Relaxed structures from a DFT study of H2O2 adsorbed on Pt(111)

They can include metastable forms and reference structures, such as a clean host or a free molecule. Learned potentials proposed many of the starting structures, and made any amorphous part.

A slab (H2O2Pt76), relaxed in rev-vdW-DF2 with the first 38 atoms held:
80
Lattice="12.1874 0 0 -6.0937 10.5546 0 0 0 22.5" pbc="T T F"
Pt 0 0 6
Pt 4.811 0.555 6
Pt 9.622 1.111 6
Pt 2.245 1.667 6
Pt 7.056 2.222 6
Pt -0.321 2.777 6
Pt 4.49 3.333 6
Pt 9.301 3.889 6
Pt 1.924 4.444 6
Pt 6.735 5 6
Pt -0.641 5.555 6
Pt 4.169 6.111 6
Pt -3.207 6.666 6
Pt 1.604 7.222 6
Pt 6.414 7.777 6
Pt -0.962 8.333 6
Pt 3.849 8.888 6
Pt -3.528 9.444 6
Pt 1.283 9.999 6
Pt 3.207 0.37 8.283
Pt 8.018 0.926 8.283
Pt 0.641 1.481 8.283
Pt 5.452 2.037 8.283
Pt 10.263 2.592 8.283
Pt 2.886 3.148 8.283
Pt 7.697 3.703 8.283
Pt 0.321 4.259 8.283
Pt 5.132 4.814 8.283
Pt -2.245 5.37 8.283
Pt 2.566 5.925 8.283
Pt 7.377 6.481 8.283
Pt 0 7.036 8.283
Pt 4.811 7.592 8.283
Pt -2.566 8.147 8.283
Pt 2.245 8.703 8.283
Pt -5.132 9.258 8.283
Pt -0.321 9.814 8.283
Pt 4.49 10.369 8.283
Pt 1.612 0.185 10.543
Pt 11.232 1.297 10.538
Pt 3.856 1.851 10.544
Pt 1.294 2.962 10.543
Pt -1.274 4.071 10.538
Pt 3.536 4.63 10.538
Pt 8.345 5.185 10.543
Pt 0.971 5.738 10.542
Pt 5.776 6.296 10.538
Pt -1.597 6.848 10.543
Pt 3.213 7.406 10.543
Pt -4.164 7.961 10.543
Pt 0.647 8.514 10.539
Pt 5.457 9.074 10.542
Pt -1.917 9.624 10.538
Pt 2.892 10.183 10.544
Pt 6.423 0.742 10.555
Pt 8.656 2.406 10.56
Pt 6.103 3.511 10.56
Pt 0.02 0.009 12.836
Pt 4.812 0.555 12.83
Pt 9.658 1.111 12.832
Pt 2.26 1.677 12.841
Pt -0.299 2.788 12.836
Pt 4.489 3.348 12.843
Pt 9.336 3.915 12.829
Pt 1.942 4.456 12.839
Pt 6.752 5.031 12.831
Pt -0.619 5.566 12.836
Pt 4.185 6.12 12.838
Pt -3.188 6.682 12.838
Pt 1.62 7.229 12.837
Pt 6.431 7.791 12.836
Pt -0.945 8.342 12.837
Pt 3.867 8.894 12.839
Pt -3.514 9.454 12.836
Pt 1.304 9.99 12.836
Pt 7.087 2.236 12.871
H 5.459 3.233 15.06
O 7.031 2.129 15.188
H 6.67 1.222 15.325
O 6.011 2.957 15.845

A slab (H2O2Pt76), relaxed in rev-vdW-DF2 with the first 38 atoms held:
80
Lattice="12.1874 0 0 -6.0937 10.5546 0 0 0 22.5" pbc="T T F"
Pt 0 0 6
Pt 4.811 0.555 6
Pt 9.622 1.111 6
Pt 2.245 1.667 6
Pt 7.056 2.222 6
Pt -0.321 2.777 6
Pt 4.49 3.333 6
Pt 9.301 3.889 6
Pt 1.924 4.444 6
Pt 6.735 5 6
Pt -0.641 5.555 6
Pt 4.169 6.111 6
Pt -3.207 6.666 6
Pt 1.604 7.222 6
Pt 6.414 7.777 6
Pt -0.962 8.333 6
Pt 3.849 8.888 6
Pt -3.528 9.444 6
Pt 1.283 9.999 6
Pt 3.207 0.37 8.283
Pt 8.018 0.926 8.283
Pt 0.641 1.481 8.283
Pt 5.452 2.037 8.283
Pt 10.263 2.592 8.283
Pt 2.886 3.148 8.283
Pt 7.697 3.703 8.283
Pt 0.321 4.259 8.283
Pt 5.132 4.814 8.283
Pt -2.245 5.37 8.283
Pt 2.566 5.925 8.283
Pt 7.377 6.481 8.283
Pt 0 7.036 8.283
Pt 4.811 7.592 8.283
Pt -2.566 8.147 8.283
Pt 2.245 8.703 8.283
Pt -5.132 9.258 8.283
Pt -0.321 9.814 8.283
Pt 4.49 10.369 8.283
Pt 1.601 0.187 10.527
Pt 6.411 0.737 10.538
Pt 11.223 1.295 10.538
Pt 3.842 1.853 10.531
Pt 8.654 2.403 10.533
Pt 1.278 2.963 10.54
Pt 6.094 3.516 10.533
Pt -1.286 4.07 10.532
Pt 3.526 4.63 10.539
Pt 0.962 5.74 10.53
Pt 5.774 6.295 10.538
Pt 3.211 7.407 10.532
Pt 5.456 9.074 10.532
Pt 2.887 10.18 10.53
Pt 8.348 5.2 10.573
Pt -1.61 6.857 10.589
Pt -4.161 7.954 10.569
Pt 0.627 8.51 10.567
Pt -1.916 9.618 10.578
Pt 12.178 0.013 12.836
Pt 4.804 0.605 12.823
Pt 9.625 1.113 12.834
Pt 2.239 1.684 12.835
Pt 7.052 2.23 12.835
Pt -0.321 2.774 12.837
Pt 4.481 3.347 12.833
Pt 9.3 3.86 12.822
Pt 1.928 4.445 12.834
Pt 6.699 4.987 12.824
Pt -0.619 5.525 12.805
Pt 4.165 6.116 12.838
Pt 1.63 7.217 12.817
Pt 6.379 7.796 12.827
Pt 3.846 8.9 12.832
Pt -3.567 9.491 12.812
Pt 1.31 10.026 12.818
Pt -3.256 6.633 12.914
Pt -0.954 8.375 12.898
O -3.127 6.689 14.916
O -0.969 8.336 14.853
H -1.759 7.771 15.09
H 8.175 6.912 15.264

A slab (H2O2Pt76), relaxed in rev-vdW-DF2 with the first 38 atoms held:
80
Lattice="12.1874 0 0 -6.0937 10.5546 0 0 0 22.5" pbc="T T F"
Pt 0 0 6
Pt 4.811 0.555 6
Pt 9.622 1.111 6
Pt 2.245 1.667 6
Pt 7.056 2.222 6
Pt -0.321 2.777 6
Pt 4.49 3.333 6
Pt 9.301 3.889 6
Pt 1.924 4.444 6
Pt 6.735 5 6
Pt -0.641 5.555 6
Pt 4.169 6.111 6
Pt -3.207 6.666 6
Pt 1.604 7.222 6
Pt 6.414 7.777 6
Pt -0.962 8.333 6
Pt 3.849 8.888 6
Pt -3.528 9.444 6
Pt 1.283 9.999 6
Pt 3.207 0.37 8.283
Pt 8.018 0.926 8.283
Pt 0.641 1.481 8.283
Pt 5.452 2.037 8.283
Pt 10.263 2.592 8.283
Pt 2.886 3.148 8.283
Pt 7.697 3.703 8.283
Pt 0.321 4.259 8.283
Pt 5.132 4.814 8.283
Pt -2.245 5.37 8.283
Pt 2.566 5.925 8.283
Pt 7.377 6.481 8.283
Pt 0 7.036 8.283
Pt 4.811 7.592 8.283
Pt -2.566 8.147 8.283
Pt 2.245 8.703 8.283
Pt -5.132 9.258 8.283
Pt -0.321 9.814 8.283
Pt 4.49 10.369 8.283
Pt 1.604 0.18 10.543
Pt 6.414 0.732 10.543
Pt 11.225 1.291 10.538
Pt 3.85 1.846 10.543
Pt 8.661 2.398 10.537
Pt 1.286 2.957 10.544
Pt 6.096 3.511 10.542
Pt 3.533 4.624 10.538
Pt 8.34 5.18 10.543
Pt 5.777 6.29 10.542
Pt 3.211 7.399 10.538
Pt -4.167 7.958 10.539
Pt 0.642 8.512 10.544
Pt 5.454 9.068 10.541
Pt -1.927 9.623 10.537
Pt 2.886 10.175 10.544
Pt -1.277 4.077 10.558
Pt 0.961 5.734 10.556
Pt -1.595 6.841 10.56
Pt 4.815 0.555 12.839
Pt 9.626 1.107 12.836
Pt 2.253 1.662 12.839
Pt 7.056 2.219 12.835
Pt -0.311 2.755 12.833
Pt 4.497 3.331 12.837
Pt 9.287 3.874 12.829
Pt 1.947 4.434 12.835
Pt 6.735 4.998 12.838
Pt 4.176 6.109 12.837
Pt -3.221 6.67 12.832
Pt 1.622 7.235 12.829
Pt 6.417 7.779 12.836
Pt -0.957 8.351 12.843
Pt 3.857 8.887 12.837
Pt -3.522 9.443 12.837
Pt 1.289 10 12.841
Pt -6.089 10.55 12.836
Pt -0.644 5.543 12.87
H -0.992 7.397 15.07
O -0.538 5.531 15.191
H 0.438 5.518 15.327
O -0.913 6.786 15.856

A slab (H2O2Pt76), relaxed in rev-vdW-DF2 with the first 38 atoms held:
80
Lattice="12.1874 0 0 -6.0937 10.5546 0 0 0 22.5" pbc="T T F"
Pt 0 0 6
Pt 4.811 0.555 6
Pt 9.622 1.111 6
Pt 2.245 1.667 6
Pt 7.056 2.222 6
Pt -0.321 2.777 6
Pt 4.49 3.333 6
Pt 9.301 3.889 6
Pt 1.924 4.444 6
Pt 6.735 5 6
Pt -0.641 5.555 6
Pt 4.169 6.111 6
Pt -3.207 6.666 6
Pt 1.604 7.222 6
Pt 6.414 7.777 6
Pt -0.962 8.333 6
Pt 3.849 8.888 6
Pt -3.528 9.444 6
Pt 1.283 9.999 6
Pt 3.207 0.37 8.283
Pt 8.018 0.926 8.283
Pt 0.641 1.481 8.283
Pt 5.452 2.037 8.283
Pt 10.263 2.592 8.283
Pt 2.886 3.148 8.283
Pt 7.697 3.703 8.283
Pt 0.321 4.259 8.283
Pt 5.132 4.814 8.283
Pt -2.245 5.37 8.283
Pt 2.566 5.925 8.283
Pt 7.377 6.481 8.283
Pt 0 7.036 8.283
Pt 4.811 7.592 8.283
Pt -2.566 8.147 8.283
Pt 2.245 8.703 8.283
Pt -5.132 9.258 8.283
Pt -0.321 9.814 8.283
Pt 4.49 10.369 8.283
Pt 6.42 0.743 10.538
Pt 11.231 1.296 10.544
Pt 8.668 2.408 10.542
Pt 6.102 3.517 10.538
Pt -1.276 4.075 10.538
Pt 3.533 4.632 10.543
Pt 8.347 5.185 10.543
Pt 0.964 5.742 10.538
Pt 5.779 6.295 10.543
Pt -1.599 6.853 10.544
Pt 3.211 7.407 10.543
Pt -4.166 7.96 10.537
Pt 0.645 8.52 10.543
Pt 5.458 9.071 10.538
Pt -1.92 9.628 10.545
Pt 2.893 10.185 10.543
Pt 1.612 0.188 10.557
Pt 3.845 1.852 10.559
Pt 1.293 2.957 10.557
Pt -0.003 0.004 12.831
Pt 4.842 0.559 12.832
Pt 9.631 1.125 12.841
Pt 7.073 2.236 12.836
Pt -0.326 2.796 12.838
Pt 4.521 3.362 12.828
Pt 9.314 3.904 12.838
Pt 1.937 4.479 12.831
Pt 6.754 5.015 12.836
Pt -0.63 5.569 12.837
Pt 4.185 6.13 12.838
Pt -3.195 6.679 12.838
Pt 1.617 7.238 12.836
Pt 6.431 7.792 12.836
Pt -0.947 8.343 12.841
Pt 3.86 8.901 12.836
Pt -3.509 9.44 12.844
Pt 1.3 10.011 12.836
Pt 2.263 1.69 12.871
H -3.549 10.375 15.075
O 2.168 1.703 15.194
H 1.194 1.773 15.33
O 2.464 0.428 15.864

A slab (H2O2Pt76), relaxed in rev-vdW-DF2 with the first 38 atoms held:
80
Lattice="12.1874 0 0 -6.0937 10.5546 0 0 0 22.5" pbc="T T F"
Pt 0 0 6
Pt 4.811 0.555 6
Pt 9.622 1.111 6
Pt 2.245 1.667 6
Pt 7.056 2.222 6
Pt -0.321 2.777 6
Pt 4.49 3.333 6
Pt 9.301 3.889 6
Pt 1.924 4.444 6
Pt 6.735 5 6
Pt -0.641 5.555 6
Pt 4.169 6.111 6
Pt -3.207 6.666 6
Pt 1.604 7.222 6
Pt 6.414 7.777 6
Pt -0.962 8.333 6
Pt 3.849 8.888 6
Pt -3.528 9.444 6
Pt 1.283 9.999 6
Pt 3.207 0.37 8.283
Pt 8.018 0.926 8.283
Pt 0.641 1.481 8.283
Pt 5.452 2.037 8.283
Pt 10.263 2.592 8.283
Pt 2.886 3.148 8.283
Pt 7.697 3.703 8.283
Pt 0.321 4.259 8.283
Pt 5.132 4.814 8.283
Pt -2.245 5.37 8.283
Pt 2.566 5.925 8.283
Pt 7.377 6.481 8.283
Pt 0 7.036 8.283
Pt 4.811 7.592 8.283
Pt -2.566 8.147 8.283
Pt 2.245 8.703 8.283
Pt -5.132 9.258 8.283
Pt -0.321 9.814 8.283
Pt 4.49 10.369 8.283
Pt 1.603 0.182 10.543
Pt 6.415 0.734 10.538
Pt 11.227 1.293 10.544
Pt 3.849 1.847 10.543
Pt 1.286 2.96 10.537
Pt 6.093 3.515 10.543
Pt 3.53 4.626 10.543
Pt 0.965 5.735 10.538
Pt 5.774 6.294 10.538
Pt -1.604 6.847 10.544
Pt 3.208 7.404 10.541
Pt -4.172 7.959 10.538
Pt 0.64 8.512 10.543
Pt 5.452 9.071 10.544
Pt -1.926 9.623 10.543
Pt 2.886 10.181 10.538
Pt 8.663 2.411 10.557
Pt -1.286 4.068 10.559
Pt 8.345 5.176 10.557
Pt 0.004 0.001 12.841
Pt 4.808 0.558 12.835
Pt 9.629 1.095 12.832
Pt 2.247 1.671 12.838
Pt 7.04 2.213 12.828
Pt -0.304 2.772 12.842
Pt 4.486 3.337 12.838
Pt 1.925 4.447 12.836
Pt 6.718 5.01 12.832
Pt -0.626 5.575 12.83
Pt 4.169 6.116 12.836
Pt -3.204 6.691 12.837
Pt 1.609 7.226 12.837
Pt 6.417 7.782 12.837
Pt -0.959 8.341 12.841
Pt 3.851 8.887 12.836
Pt -3.527 9.45 12.838
Pt 1.285 10.001 12.835
Pt 9.292 3.892 12.871
H -1.187 3.071 15.073
O 9.307 3.976 15.196
H -2.66 4.926 15.336
O -1.75 3.313 15.862
